First-principles data

underdense amorphous InGaZnO4 of density 4.75 g/cm³, In atom (neighbours O at 2.06, 2.12, 2.13, 2.18 and 2.20 Å; nearest metal Ga at 3.01 Å; 4.63 Å from the defect) at an O vacancy (charge +1; the missing O was bonded to 2 Ga and 1 Zn; nearest metals Ga at 1.7 Å, Ga at 1.9 Å, Zn at 2.3 Å, Ga at 3.6 Å and In at 3.8 Å) | DFT (r2SCAN) (remark: not checked against measurements; a learned potential made the glass; this method's Ga and In couplings were 30 to 70% too small in two measured radicals; the isotropic part lacks core polarization; this form is never the stable one in HSE06) | A_iso(¹¹⁵In): 152 MHz | ¹¹⁵In hyperfine coupling tensor principal component (smallest in magnitude): 147 MHz | ¹¹⁵In hyperfine coupling tensor principal component (intermediate in magnitude): 148 MHz | principal value of A(¹¹⁵In) with the largest magnitude: 162 MHz
amorphous In-Ga-Zn-O (In:Ga:Zn = 2:1:1), In atom (neighbours O at 2.13, 2.15, 2.21, 2.23, 2.27 and 2.37 Å; nearest metal Zn at 3.08 Å; 4.11 Å from the defect) at an O vacancy (charge +1; the missing O was bonded to 1 In, 1 Ga and 1 Zn; nearest metals Ga at 1.7 Å, In at 1.9 Å, Zn at 2.0 Å, Ga at 3.2 Å and Zn at 3.5 Å) | DFT (r2SCAN) (remark: not checked against measurements; a learned potential made the glass; this method's Ga and In couplings were 30 to 70% too small in two measured radicals; the isotropic part lacks core polarization; this form is never the stable one in HSE06) | A_iso(¹¹⁵In): 52.8 MHz | ¹¹⁵In hyperfine coupling tensor principal component (smallest in magnitude): 51.9 MHz | ¹¹⁵In hyperfine coupling tensor principal component (intermediate in magnitude): 52.1 MHz | principal value of A(¹¹⁵In) with the largest magnitude: 54.6 MHz
amorphous ternary oxide containing indium and zinc in a mole ratio of 1 to 5, metal with the most spin at an O vacancy (charge +1) | LAK on r2SCAN geometries (remark: not checked against measurements; a learned potential made the glass; the isotropic part lacks core polarization; such forms are almost never the stable ones; most sites may ionize in a larger cell) | isotropic ¹¹⁵In hyperfine coupling (mean over 5 sites where that is In): 2230 MHz | isotropic ¹¹⁵In HFCC (minimum over 5 sites with In as that atom): 975 MHz | ¹¹⁵In contact hyperfine constant (max over sites where that atom is In, N = 5): 4050 MHz | scatter (1σ) of the isotropic ¹¹⁵In hyperfine coupling (over 5 sites where that is In): 1129 MHz | isotropic ⁶⁷Zn hyperfine coupling (mean over 6 sites where that is Zn): 206 MHz | isotropic ⁶⁷Zn hyperfine coupling (lowest of 6 sites where that is Zn): 110 MHz
amorphous ternary oxide containing indium and zinc in a mole ratio of 5 to 1, In atom (neighbours O at 2.04, 2.08, 2.08 and 2.17 Å; nearest metal Zn at 3.04 Å; 2.03 Å from the defect) at an O vacancy (charge +1; the missing O was bonded to 3 In; nearest metals In at 1.8 Å, In at 2.0 Å, In at 2.2 Å, In at 3.6 Å and In at 3.6 Å) | DFT (r2SCAN) (remark: not checked against measurements; a learned potential made the glass; this method's Ga and In couplings were 30 to 70% too small in two measured radicals; the isotropic part lacks core polarization; this form is never the stable one in HSE06) | A_iso(¹¹⁵In): 198 MHz | ¹¹⁵In hyperfine coupling tensor principal component (smallest in magnitude): 174 MHz | ¹¹⁵In hyperfine coupling tensor principal component (intermediate in magnitude): 180 MHz | principal value of A(¹¹⁵In) with the largest magnitude: 241 MHz
amorphous In-Ga-Zn-O (In:Ga:Zn = 1:1:2), In atom (neighbours O at 2.08, 2.09, 2.14, 2.22 and 2.23 Å; nearest metal Zn at 3.04 Å; 4.62 Å from the defect) at an O vacancy holding two H (charge +1; as H2; the missing O was bonded to 2 In and 2 Zn; nearest metals In at 2.1 Å, Zn at 2.3 Å, In at 2.6 Å, Zn at 3.0 Å and Ga at 3.4 Å) | LAK on r2SCAN geometries (remark: not checked against measurements; a learned potential made the glass; it may ionize in a larger cell; the isotropic part lacks core polarization; this form is never the stable one in HSE06) | A_iso(¹¹⁵In): 82.0 MHz | ¹¹⁵In hyperfine coupling tensor principal component (smallest in magnitude): 81.0 MHz | ¹¹⁵In hyperfine coupling tensor principal component (intermediate in magnitude): 81.0 MHz | principal value of A(¹¹⁵In) with the largest magnitude: 83.0 MHz
amorphous ternary oxide containing indium and zinc in a mole ratio of 1 to 2, In atom (neighbours O at 2.08, 2.14, 2.14, 2.18 and 2.24 Å; nearest metal Zn at 2.93 Å; 7.38 Å from the defect) at an O vacancy (charge +1; the missing O was bonded to 1 In and 3 Zn; nearest metals In at 2.2 Å, Zn at 2.4 Å, Zn at 2.5 Å, Zn at 2.6 Å and Zn at 3.3 Å) | LAK on r2SCAN geometries (remark: not checked against measurements; a learned potential made the glass; the structure isn't a minimum in HSE06; it may ionize in a larger cell; the isotropic part lacks core polarization; this form is never the stable one in HSE06) | A_iso(¹¹⁵In): 13.1 MHz | ¹¹⁵In hyperfine coupling tensor principal component (smallest in magnitude): 12.8 MHz | ¹¹⁵In hyperfine coupling tensor principal component (intermediate in magnitude): 12.8 MHz | principal value of A(¹¹⁵In) with the largest magnitude: 13.7 MHz
amorphous In-Ga-Zn-O (In:Ga:Zn = 2:1:2), In atom (neighbours O at 2.03, 2.13, 2.17 and 2.35 Å; nearest metal In at 3.00 Å; 2.27 Å from the defect) with the most spin in its sphere at an O vacancy (charge +1; the missing O was bonded to 2 In and 2 Zn; nearest metals In at 2.3 Å, In at 2.3 Å, Zn at 2.7 Å, Zn at 3.1 Å and In at 3.7 Å) | LAK on r2SCAN geometries (remark: not checked against measurements; a learned potential made the glass; it may ionize in a larger cell; the isotropic part lacks core polarization; this form is never the stable one in HSE06) | A_iso(¹¹⁵In): 3970 MHz | ¹¹⁵In hyperfine coupling tensor principal component (smallest in magnitude): 3901 MHz | ¹¹⁵In hyperfine coupling tensor principal component (intermediate in magnitude): 3906 MHz | principal value of A(¹¹⁵In) with the largest magnitude: 4104 MHz
amorphous In-Ga-Zn oxide (In:Ga:Zn = 1:3:2), In atom (neighbours O at 2.06, 2.09, 2.16, 2.22 and 2.28 Å; nearest metal Zn at 3.01 Å; 4.7 Å from the defect) at an O vacancy (charge +1; the missing O was bonded to 2 Ga and 1 Zn; nearest metals Ga at 1.9 Å, Zn at 2.0 Å, Ga at 2.2 Å, Ga at 3.7 Å and Zn at 3.9 Å) | DFT (r2SCAN) (remark: not checked against measurements; a learned potential made the glass; this method's Ga and In couplings were 30 to 70% too small in two measured radicals; the isotropic part lacks core polarization; this form is never the stable one in HSE06) | A_iso(¹¹⁵In): 37.4 MHz | ¹¹⁵In hyperfine coupling tensor principal component (smallest in magnitude): 35.2 MHz | ¹¹⁵In hyperfine coupling tensor principal component (intermediate in magnitude): 35.7 MHz | principal value of A(¹¹⁵In) with the largest magnitude: 41.2 MHz
amorphous In-Ga-Zn-O (In:Ga:Zn = 1:3:6), In atom (neighbours O at 2.03, 2.11, 2.14, 2.19 and 2.41 Å; nearest metal Ga at 3.18 Å; 4.86 Å from the defect) at an O vacancy (charge +1; the missing O was bonded to 2 Ga and 2 Zn; nearest metals Ga at 1.8 Å, Zn at 2.2 Å, Zn at 2.4 Å, Ga at 3.0 Å and Zn at 3.1 Å) | DFT (r2SCAN) (remark: not checked against measurements; a learned potential made the glass; it may ionize in a larger cell; this method's Ga and In couplings were 30 to 70% too small in two measured radicals; the isotropic part lacks core polarization; this form is never the stable one in HSE06) | A_iso(¹¹⁵In): 173 MHz | ¹¹⁵In hyperfine coupling tensor principal component (smallest in magnitude): 170 MHz | ¹¹⁵In hyperfine coupling tensor principal component (intermediate in magnitude): 171 MHz | principal value of A(¹¹⁵In) with the largest magnitude: 177 MHz
amorphous In-Ga-Zn oxide (In:Ga:Zn = 3:1:2), In atom (neighbours O at 2.02, 2.04, 2.05 and 2.08 Å; nearest metal Zn at 3.01 Å; 3.99 Å from the defect) at an O vacancy (charge +1; the missing O was bonded to 1 In, 2 Ga and 1 Zn; nearest metals In at 1.8 Å, Ga at 2.1 Å, Zn at 2.1 Å, Ga at 2.2 Å and In at 3.8 Å) | LAK on r2SCAN geometries (remark: not checked against measurements; a learned potential made the glass; it may ionize in a larger cell; the isotropic part lacks core polarization; this form is never the stable one in HSE06) | A_iso(¹¹⁵In): 82.0 MHz | ¹¹⁵In hyperfine coupling tensor principal component (smallest in magnitude): 80.0 MHz | ¹¹⁵In hyperfine coupling tensor principal component (intermediate in magnitude): 80.0 MHz | principal value of A(¹¹⁵In) with the largest magnitude: 85.0 MHz
amorphous In-Ga-Zn oxide (In:Ga:Zn = 1:2:1), In atom (neighbours O at 2.10, 2.11, 2.19, 2.19 and 2.21 Å; nearest metal Ga at 2.88 Å; 2.4 Å from the defect) at an O vacancy holding one H (charge 0; as H on metal; the missing O was bonded to 3 In and 1 Ga; nearest metals Ga at 2.2 Å, In at 2.4 Å, In at 2.5 Å, In at 2.6 Å and Zn at 3.1 Å) | LAK on r2SCAN geometries (remark: not checked against measurements; a learned potential made the glass; it may ionize in a larger cell; the isotropic part lacks core polarization; this form is never the stable one in HSE06) | A_iso(¹¹⁵In): 202 MHz | ¹¹⁵In hyperfine coupling tensor principal component (smallest in magnitude): 200 MHz | ¹¹⁵In hyperfine coupling tensor principal component (intermediate in magnitude): 200 MHz | principal value of A(¹¹⁵In) with the largest magnitude: 206 MHz
amorphous ternary oxide containing indium and zinc in a mole ratio of 1 to 1, In atom (neighbours O at 2.10, 2.16, 2.17, 2.20 and 2.21 Å; nearest metal Zn at 3.05 Å; 2.19 Å from the defect) at an O vacancy (charge +1; the missing O was bonded to 3 In; nearest metals In at 2.2 Å, In at 2.2 Å, In at 2.4 Å, Zn at 3.2 Å and Zn at 3.4 Å) | DFT (r2SCAN) (remark: not checked against measurements; a learned potential made the glass; it may ionize in a larger cell; this method's Ga and In couplings were 30 to 70% too small in two measured radicals; the isotropic part lacks core polarization; this form is never the stable one in HSE06) | A_iso(¹¹⁵In): 953 MHz | ¹¹⁵In hyperfine coupling tensor principal component (smallest in magnitude): 923 MHz | ¹¹⁵In hyperfine coupling tensor principal component (intermediate in magnitude): 924 MHz | principal value of A(¹¹⁵In) with the largest magnitude: 1014 MHz
amorphous In-Ga-Zn-O (In:Ga:Zn = 3:2:1), In atom (neighbours O at 2.01, 2.13, 2.19 and 2.22 Å; nearest metal Ga at 2.86 Å; 1.91 Å from the defect) with the most spin in its sphere at an O vacancy (charge +1; the missing O was bonded to 3 In and 1 Ga; nearest metals In at 1.9 Å, In at 2.3 Å, In at 2.5 Å, Ga at 2.8 Å and In at 3.8 Å) | LAK on r2SCAN geometries (remark: not checked against measurements; a learned potential made the glass; it may ionize in a larger cell; the isotropic part lacks core polarization; this form is never the stable one in HSE06) | A_iso(¹¹⁵In): 2321 MHz | ¹¹⁵In hyperfine coupling tensor principal component (smallest in magnitude): 2250 MHz | ¹¹⁵In hyperfine coupling tensor principal component (intermediate in magnitude): 2256 MHz | principal value of A(¹¹⁵In) with the largest magnitude: 2456 MHz
amorphous ternary oxide containing indium and gallium in a mole ratio of 1 to 1, In atom (neighbours O at 2.11, 2.12, 2.15, 2.16, 2.21 and 2.43 Å; nearest metal Ga at 2.94 Å; 4.99 Å from the defect) at an O vacancy (charge +1; the missing O was bonded to 1 In and 2 Ga; nearest metals Ga at 1.7 Å, In at 1.9 Å, Ga at 2.6 Å, Ga at 3.3 Å and In at 3.4 Å) | LAK on r2SCAN geometries (remark: not checked against measurements; a learned potential made the glass; the isotropic part lacks core polarization; this form is never the stable one in HSE06) | A_iso(¹¹⁵In): 41.6 MHz | ¹¹⁵In hyperfine coupling tensor principal component (smallest in magnitude): 39.5 MHz | ¹¹⁵In hyperfine coupling tensor principal component (intermediate in magnitude): 39.8 MHz | principal value of A(¹¹⁵In) with the largest magnitude: 45.5 MHz
amorphous In-Ga oxide (In:Ga = 3:1), In atom (neighbours O at 2.10, 2.13, 2.16, 2.26, 2.27 and 2.29 Å; nearest metal In at 3.13 Å; 4.31 Å from the defect) at an O vacancy (charge +1; the missing O was bonded to 1 In and 2 Ga; nearest metals Ga at 1.7 Å, In at 2.1 Å, Ga at 2.1 Å, Ga at 3.2 Å and In at 3.2 Å) | DFT (r2SCAN) (remark: not checked against measurements; a learned potential made the glass; this method's Ga and In couplings were 30 to 70% too small in two measured radicals; the isotropic part lacks core polarization; this form is never the stable one in HSE06) | A_iso(¹¹⁵In): 103 MHz | ¹¹⁵In hyperfine coupling tensor principal component (smallest in magnitude): 99.0 MHz | ¹¹⁵In hyperfine coupling tensor principal component (intermediate in magnitude): 100 MHz | principal value of A(¹¹⁵In) with the largest magnitude: 111 MHz
amorphous In-Ga-Zn-O (In:Ga:Zn = 2:1:3), In atom (neighbours O at 2.04, 2.11, 2.12, 2.15 and 2.26 Å; nearest metal Ga at 2.93 Å; 4.78 Å from the defect) at an O vacancy (charge +1; the missing O was bonded to 2 In and 1 Zn; nearest metals In at 2.1 Å, In at 2.3 Å, Zn at 2.3 Å, In at 3.0 Å and In at 3.2 Å) | LAK on r2SCAN geometries (remark: not checked against measurements; a learned potential made the glass; the isotropic part lacks core polarization; this form is never the stable one in HSE06) | A_iso(¹¹⁵In): 117 MHz | ¹¹⁵In hyperfine coupling tensor principal component (smallest in magnitude): 114 MHz | ¹¹⁵In hyperfine coupling tensor principal component (intermediate in magnitude): 114 MHz | principal value of A(¹¹⁵In) with the largest magnitude: 124 MHz
amorphous In-Ga-Zn-O (In:Ga:Zn = 2:3:1), In atom (neighbours O at 2.10, 2.11, 2.13, 2.15, 2.26 and 2.29 Å; nearest metal Zn at 2.81 Å; 4.74 Å from the defect) at an O vacancy (charge +1; the missing O was bonded to 1 In, 1 Ga and 2 Zn; nearest metals Zn at 1.9 Å, Zn at 1.9 Å, Ga at 2.0 Å, In at 2.4 Å and In at 3.3 Å) | HSE06 on r2SCAN geometries (remark: not checked against measurements; a learned potential made the glass; the structure isn't a minimum in HSE06; this method's Ga and In couplings were 30 to 70% too small in two measured radicals; the isotropic part lacks core polarization; this form is never the stable one in HSE06) | A_iso(¹¹⁵In): 52.9 MHz | ¹¹⁵In hyperfine coupling tensor principal component (smallest in magnitude): 50.8 MHz | ¹¹⁵In hyperfine coupling tensor principal component (intermediate in magnitude): 51.0 MHz | principal value of A(¹¹⁵In) with the largest magnitude: 56.9 MHz
amorphous ternary oxide containing indium and gallium in a mole ratio of 1 to 5, In atom (neighbours O at 2.06, 2.07, 2.11, 2.15 and 2.23 Å; nearest metal Ga at 3.08 Å; 3.52 Å from the defect) at an O vacancy (charge +1; the missing O was bonded to 4 Ga; nearest metals Ga at 1.9 Å, Ga at 2.2 Å, Ga at 2.3 Å, Ga at 2.4 Å and Ga at 3.5 Å) | LAK on r2SCAN geometries (remark: not checked against measurements; a learned potential made the glass; it may ionize in a larger cell; the isotropic part lacks core polarization; this form is never the stable one in HSE06) | A_iso(¹¹⁵In): 91.0 MHz | ¹¹⁵In hyperfine coupling tensor principal component (smallest in magnitude): 91.0 MHz | ¹¹⁵In hyperfine coupling tensor principal component (intermediate in magnitude): 91.0 MHz | principal value of A(¹¹⁵In) with the largest magnitude: 92.0 MHz
amorphous In-Ga-Zn oxide (In:Ga:Zn = 5:1:6), In atom (neighbours O at 2.07, 2.07, 2.09 and 2.13 Å; H at 2.28 Å; nearest metal Zn at 3.22 Å; 2.28 Å from the defect) at interstitial H (charge 0; as H on metal; nearest metals Zn at 1.7 Å, In at 2.3 Å, In at 2.5 Å, In at 3.1 Å and Zn at 3.2 Å) | HSE06 on r2SCAN geometries (remark: a learned potential made the glass; the structure isn't a minimum in HSE06; this method's Ga and In couplings were 30 to 70% too small in two measured radicals; the isotropic part lacks core polarization; this form is never the stable one in HSE06) | A_iso(¹¹⁵In): -192 MHz | ¹¹⁵In hyperfine coupling tensor principal component (smallest in magnitude): -182 MHz | ¹¹⁵In hyperfine coupling tensor principal component (intermediate in magnitude): -196 MHz | principal value of A(¹¹⁵In) with the largest magnitude: -199 MHz
amorphous In-Zn oxide (In:Zn = 2:1), In atom (neighbours O at 2.07, 2.09, 2.18 and 2.26 Å; H at 2.33 Å; nearest metal Zn at 2.84 Å; 1.97 Å from the defect) at an O vacancy holding one H (charge 0; as H on metal; the missing O was bonded to 2 In and 1 Zn; nearest metals In at 2.0 Å, In at 2.0 Å, Zn at 3.0 Å, Zn at 3.3 Å and In at 3.7 Å) | HSE06 on r2SCAN geometries (remark: not checked against measurements; a learned potential made the glass; it may ionize in a larger cell; this method's Ga and In couplings were 30 to 70% too small in two measured radicals; the isotropic part lacks core polarization; this form is never the stable one in HSE06) | A_iso(¹¹⁵In): 370 MHz | ¹¹⁵In hyperfine coupling tensor principal component (smallest in magnitude): 352 MHz | ¹¹⁵In hyperfine coupling tensor principal component (intermediate in magnitude): 354 MHz | principal value of A(¹¹⁵In) with the largest magnitude: 403 MHz